Q: What does G0W0@r2SCAN (with r2SCAN's spin-orbit coupling added) give for chalcopyrite BeSnAs₂ (I-42d)?
A: The calculated G0W0+SOC direct band gap is 1.61 eV and the calculated G0W0+SOC direct–fundamental gap difference is 0.21 eV.

Q: What does G0W0@r2SCAN (with r2SCAN's spin-orbit coupling added) give for Ga₃Al₂O₆(AsO₄) (C2/m)?
A: The calculated G0W0+SOC direct band gap is 6.13 eV and the calculated G0W0+SOC direct–fundamental gap difference is 0.00 eV.

Q: What does G0W0@r2SCAN (with r2SCAN's spin-orbit coupling added) give for Ga₇As₃O₁₈ (P2₁/c)?
A: The calculated G0W0+SOC direct band gap is 4.60 eV and the calculated G0W0+SOC direct–fundamental gap difference is 0.08 eV.

Task: estimate the G0W0@r2SCAN (with r2SCAN's spin-orbit coupling added) result for ordered CaSe₀.₇₅S₀.₂₅ (Pm-3m).
Answer: calculated G0W0+SOC direct band gap 3.97 eV and calculated G0W0+SOC direct–fundamental gap difference 0.00 eV

Task: estimate the G0W0@r2SCAN (with r2SCAN's spin-orbit coupling added) result for bismuth tantalate (BiTaO₄) (P2/c).
Answer: calculated G0W0+SOC direct band gap 3.92 eV and calculated G0W0+SOC direct–fundamental gap difference 0.34 eV

Q: What does G0W0@r2SCAN (with r2SCAN's spin-orbit coupling added) give for CsNaBa₂Hg₂Te₂Se₂F₂ (C2/m)?
A: The calculated G0W0+SOC direct band gap is 2.66 eV and the calculated G0W0+SOC direct–fundamental gap difference is 0.09 eV.

Q: What does G0W0@r2SCAN (with r2SCAN's spin-orbit coupling added) give for beryllium polonide (BePo) (P6₃mc)?
A: The calculated G0W0+SOC direct band gap is 2.04 eV and the calculated G0W0+SOC direct–fundamental gap difference is 0.06 eV.

Q: What does G0W0@r2SCAN (with r2SCAN's spin-orbit coupling added) give for LiAgAu₂Ti₂O₆ (C2/m)?
A: The calculated G0W0+SOC direct band gap is 2.15 eV and the calculated G0W0+SOC direct–fundamental gap difference is 0.08 eV.

Q: What does G0W0@r2SCAN (with r2SCAN's spin-orbit coupling added) give for TlBi15O8F32 (P1)?
A: The calculated G0W0+SOC direct band gap is 4.98 eV and the calculated G0W0+SOC direct–fundamental gap difference is 0.01 eV.

Q: What does G0W0@r2SCAN (with r2SCAN's spin-orbit coupling added) give for Ir2SnSb4Te (Pnnm)?
A: The calculated G0W0+SOC direct band gap is 0.76 eV and the calculated G0W0+SOC direct–fundamental gap difference is 0.00 eV.

Task: estimate the G0W0@r2SCAN (with r2SCAN's spin-orbit coupling added) result for Na₂Ba₃HgPo₂Te₂ (R-3m).
Answer: calculated G0W0+SOC direct band gap 2.43 eV and calculated G0W0+SOC direct–fundamental gap difference 0.31 eV

Q: What does G0W0@r2SCAN (with r2SCAN's spin-orbit coupling added) give for Ge₅O(AsO₄)₆ (R-3c)?
A: The calculated G0W0+SOC direct band gap is 6.06 eV and the calculated G0W0+SOC direct–fundamental gap difference is 0.00 eV.

Q: What does G0W0@r2SCAN (with r2SCAN's spin-orbit coupling added) give for Li3Nb2VO6 (Cmcm)?
A: The calculated G0W0+SOC direct band gap is 1.90 eV and the calculated G0W0+SOC direct–fundamental gap difference is 0.00 eV.

Task: estimate the G0W0@r2SCAN (with r2SCAN's spin-orbit coupling added) result for Ag2HfI2Cl4 (P-1).
Answer: calculated G0W0+SOC direct band gap 4.13 eV and calculated G0W0+SOC direct–fundamental gap difference 0.24 eV

Task: estimate the G0W0@r2SCAN (with r2SCAN's spin-orbit coupling added) result for Ba₆AsH₆I₃ (R-3m).
Answer: calculated G0W0+SOC direct band gap 2.41 eV and calculated G0W0+SOC direct–fundamental gap difference 0.02 eV

Task: estimate the G0W0@r2SCAN (with r2SCAN's spin-orbit coupling added) result for Cd₂SnSiP₄ (I-4).
Answer: calculated G0W0+SOC direct band gap 1.95 eV and calculated G0W0+SOC direct–fundamental gap difference 0.00 eV

Q: What does G0W0@r2SCAN (with r2SCAN's spin-orbit coupling added) give for Al2SbAs (P63mc)?
A: The calculated G0W0+SOC direct band gap is 1.20 eV and the calculated G0W0+SOC direct–fundamental gap difference is 0.00 eV.

Task: estimate the G0W0@r2SCAN (with r2SCAN's spin-orbit coupling added) result for Cs2Na2SnSi11As10P2 (Pm).
Answer: calculated G0W0+SOC direct band gap 2.33 eV and calculated G0W0+SOC direct–fundamental gap difference 0.03 eV

Q: What does G0W0@r2SCAN (with r2SCAN's spin-orbit coupling added) give for germanium (Ge) (P4₃2₁2)?
A: The calculated G0W0+SOC direct band gap is 0.91 eV and the calculated G0W0+SOC direct–fundamental gap difference is 0.00 eV.

Task: estimate the G0W0@r2SCAN (with r2SCAN's spin-orbit coupling added) result for Pb₂YTaO₆ (C2/c).
Answer: calculated G0W0+SOC direct band gap 3.76 eV and calculated G0W0+SOC direct–fundamental gap difference 0.02 eV

Q: What does G0W0@r2SCAN (with r2SCAN's spin-orbit coupling added) give for YTa₃O₉ (P2₁/m)?
A: The calculated G0W0+SOC direct band gap is 5.37 eV and the calculated G0W0+SOC direct–fundamental gap difference is 0.13 eV.

Q: What does G0W0@r2SCAN (with r2SCAN's spin-orbit coupling added) give for Cs₂BeSiTe₄ (C2)?
A: The calculated G0W0+SOC direct band gap is 3.12 eV and the calculated G0W0+SOC direct–fundamental gap difference is 0.12 eV.

Task: estimate the G0W0@r2SCAN (with r2SCAN's spin-orbit coupling added) result for ZnBe3Se4 (Pmn21).
Answer: calculated G0W0+SOC direct band gap 4.54 eV and calculated G0W0+SOC direct–fundamental gap difference 0.12 eV

Q: What does G0W0@r2SCAN (with r2SCAN's spin-orbit coupling added) give for K₂HgTe (Fm-3m)?
A: The calculated G0W0+SOC direct band gap is 2.63 eV and the calculated G0W0+SOC direct–fundamental gap difference is 0.00 eV.